Simulation summary

## ZrSSe (P3m1), N(Se) center (site 5 of 5), on 1 of 15 sublattice sites
HSE06+D3(BJ) results
remark: doubtful: it includes the strain energy of another functional's geometry
substitution energy: 1.37 eV

## La2RuCo3 (P63/mmc), Ir(Ru) center, on 1 of 6 sublattice sites
DFT (PBEsol) results
substitution energy: -0.92 eV

## Zr5Ta3C4 (Cm)
DFT (PBEsol) results
polycrystalline transverse sound velocity: 2.620 km/s
Debye temperature derived from elastic moduli: 351.1 K

## (100)-oriented SnTe3 surface (P4/nmm), thickness t = 8.8 Å
r2SCAN+SOC results
remark: doubtful
near-Fermi-level density of states (DOS, window half-width ≈ 0.2 eV): 0.342 states/eV per atom

## karrooite (MgTi2O5) (Cmcm), In(Mg) center, on 1 of 6 sublattice sites
r2SCAN+rVV10 results
remark: doubtful: it includes the strain energy of another functional's geometry
substitution energy: 3.88 eV

## CaCo2As2 (I4/mmm), (101) surface, 3.7 Å film
PET-OMat-S (machine-learned potential) results
specific surface energy: 0.86 J m-2

## LiPd2 (Fd-3m), neutral V(Li) center, 24 atoms per supercell
WC results
near-Fermi-level density of states (DOS, window half-width ≈ 0.4 eV): 0.544 states/eV per atom

## RhBiS (P213)
SCAN+rVV10 results
threshold energy for strong absorption (10 per micrometer): 1.225 eV
reflectance R at λ = 589 nm: 51.60 %
refractive index at 589 nm: 4.065
imaginary part of the refractive index at 589 nm: 2.818
refractive index at 193 nm: 1.219
imaginary part of the refractive index at 193 nm: 1.749

## AgCd2InS4 (I-42m), Al(In) center, on 1 of 5 sublattice sites
HSE06 hybrid DFT results
remark: doubtful: it includes the strain energy of another functional's geometry
substitution energy: -1.33 eV

## Fe6AlGe (P-6m2), neutral Ge(Fe) center (site 2 of 2), 24 atoms per supercell
r2SCAN meta-GGA results
near-Fermi-level density of states (DOS, window half-width ≈ 0.4 eV): 0.558 states/eV per atom
spin polarization ratio near the Fermi energy: -35.81 %
total spin magnetic moment of the cell: 42.57 Bohr magnetons
largest on-site spin moment: 2.667 Bohr magnetons

## Ga2BN3 (Imm2), (100) surface, 4.4 Å film
HSE12s results
EA: 3.74 eV

## CaThI6 (C2/m), sheet, 2 layers
rVV10 results
IP: 6.45 eV